Calculated properties

Calculations on HfZrW2Ge2 (space group I4mm) with PBEsol (remark: without LO-TO splitting) yield a top zone-centre optical mode of 256 cm⁻¹.

Calculations on trigonal Sc$_{2}$O$_{2}$Se (space group P-3m1) with PBEsol (remark: without LO-TO splitting) yield a top zone-centre optical mode of 496 cm⁻¹.

With PET-OMat-S+D3(BJ) (machine-learned potential), we obtain for tetragonal Cs$_{2}$SiCl$_{5}$Br (space group I4mm) (remark: without LO-TO splitting) a top zone-centre optical mode of 393 cm⁻¹.

Calculations on trigonal La$_{3}$LuS$_{6}$ (space group P3m1) with PET-OMAD-S+D3(BJ) (machine-learned potential) (remark: doubtful: it relaxed to a cell whose proportions differ from the given one's by over 8%; without LO-TO splitting) yield a top zone-centre optical mode of 273 cm⁻¹.

Calculations on trigonal ordered Cd$_{0.625}$Hg$_{0.375}$S (space group P3m1) (-2% biaxial strain in the (0001) plane) with PET-MAD-S 1.6+D3(BJ) (machine-learned potential) (remark: without LO-TO splitting) yield a top zone-centre optical mode of 314 cm⁻¹.

Calculations on Ba4Cu (space group Pm-3m) with SevenNet-0 (machine-learned potential) (remark: without LO-TO splitting) yield a top zone-centre optical mode of 107 cm⁻¹.

Calculations on tetragonal LaNaOSe (space group P4/nmm) with PBEsol (remark: without LO-TO splitting) yield a top zone-centre optical mode of 452 cm⁻¹.

With MACE-MPA-0 (machine-learned potential), we obtain for Cu3Au-type TiIr$_{3}$ (-2% biaxial strain in the (111) plane) (remark: without LO-TO splitting) a top zone-centre optical mode of 223 cm⁻¹.

With PBEsol, we obtain for Ba2SrNa (space group P4mm) (remark: without LO-TO splitting) a top zone-centre optical mode of 123 cm⁻¹.

Calculations on orthorhombic Ca$_{3}$Mn$_{2}$O$_{5}$ (space group Immm) with rigid-ion Morse (force field) (remark: doubtful: it relaxed to a cell whose proportions differ from the given one's by over 8%; without LO-TO splitting) yield a top zone-centre optical mode of 653 cm⁻¹.

With PET-MAD-S 1.6 (machine-learned potential), we obtain for tetragonal KHCl$_{2}$ (space group I4/mcm) (remark: without LO-TO splitting) a top zone-centre optical mode of 834 cm⁻¹.

With PBEsol, we obtain for tetragonal Ti$_{2}$MnIr$_{2}$CuGa$_{2}$ (space group P-4m2) (remark: without LO-TO splitting) a top zone-centre optical mode of 309 cm⁻¹.

With PBEsol, we obtain for rhombohedral Sr$_{2}$FeAgO$_{6}$ (space group R-3) (remark: without LO-TO splitting) a top zone-centre optical mode of 602 cm⁻¹.

With BEEF-vdW, we obtain for stannite Cu$_{2}$CdSnS$_{4}$ (space group I-42m) (+3.6% uniaxial strain along [100]) (remark: without LO-TO splitting) a top zone-centre optical mode of 314 cm⁻¹.

With PBEsol, we obtain for monoclinic Ta$_{2}$NbCN$_{2}$ (space group Pm) (+1.5% shear strain between [100] and [010]) (remark: without LO-TO splitting) a top zone-centre optical mode of 741 cm⁻¹.

Calculations on monoclinic MgAlSiN$_{3}$ (space group P2$_{1}$) with PBEsol (remark: without LO-TO splitting) yield a top zone-centre optical mode of 884 cm⁻¹.

With PBEsol, we obtain for Lu3AgGa2 (space group P4/mmm) (remark: without LO-TO splitting) a top zone-centre optical mode of 146 cm⁻¹.

Calculations on Sr2NbO4 (space group I4/mmm) (at 20 GPa) with HSE06 (remark: without LO-TO splitting) yield a top zone-centre optical mode of 775 cm⁻¹.

Calculations on hexagonal ordered Mg$_{2}$RhSn$_{0.5}$Ge$_{0.5}$ (space group P-6m2) with PBEsol (remark: without LO-TO splitting) yield a top zone-centre optical mode of 296 cm⁻¹.

Calculations on Cd3Zn2Se2Te3 (space group Imm2) (+2% biaxial strain in the (010) plane, other dimensions held) with HSE06 (remark: without LO-TO splitting) yield a top zone-centre optical mode of 190 cm⁻¹.

With PBEsol, we obtain for Zr8Pt2AgAu (space group I4/mmm) (-2.4% biaxial strain in the (100) plane, other dimensions held) (remark: without LO-TO splitting) a top zone-centre optical mode of 244 cm⁻¹.

With PBEsol, we obtain for RbBaCO3F (space group P-6m2) (remark: without LO-TO splitting) a top zone-centre optical mode of 1403 cm⁻¹.

Calculations on orthorhombic W$_{3}$S$_{8}$O (space group Cmmm) with HSE06 (remark: without LO-TO splitting) yield a top zone-centre optical mode of 508 cm⁻¹.

With PBEsol, we obtain for tetragonal Sn$_{4}$CGe$_{3}$ (space group P-4m2) (remark: without LO-TO splitting) a top zone-centre optical mode of 419 cm⁻¹.

With MACE-MPA-0 (machine-learned potential), we obtain for orthorhombic Sr$_{2}$Cu (space group Pnnm) (on the lattice of Sr2Au) (remark: without LO-TO splitting) a top zone-centre optical mode of 126 cm⁻¹.

With r2SCAN, we obtain for rhombohedral Zr$_{3}$N$_{4}$ (space group R-3m) (remark: without LO-TO splitting) a top zone-centre optical mode of 683 cm⁻¹.

With PET-MAD-S 1.6 (machine-learned potential), we obtain for hexagonal LaAlCO (space group P6$_{3}$mc) (remark: without LO-TO splitting) a top zone-centre optical mode of 704 cm⁻¹.

With Stillinger-Weber (force field), we obtain for tetragonal ordered CdS$_{0.25}$Se$_{0.25}$Te$_{0.5}$ (space group P-42m) (+6.75% shear strain between [001] and [100]) (remark: without LO-TO splitting) a top zone-centre optical mode of 339 cm⁻¹.

With r2SCAN, we obtain for tetragonal Mg$_{2}$PbGeAs$_{4}$ (space group I-4) (remark: without LO-TO splitting) a top zone-centre optical mode of 303 cm⁻¹.

With PET-OMat-S (machine-learned potential), we obtain for tetragonal GaAl$_{6}$P$_{7}$ (space group I-4m2) (remark: without LO-TO splitting) a top zone-centre optical mode of 477 cm⁻¹.

Calculations on cubic MnPd$_{3}$ (space group Pm-3m) (on the lattice of MnNi3) with HSE06 (remark: without LO-TO splitting) yield a top zone-centre optical mode of 370 cm⁻¹.

Calculations on tetragonal LaZr$_{2}$Ni (space group P4/mmm) with PET-OMat-S (machine-learned potential) (remark: without LO-TO splitting) yield a top zone-centre optical mode of 153 cm⁻¹.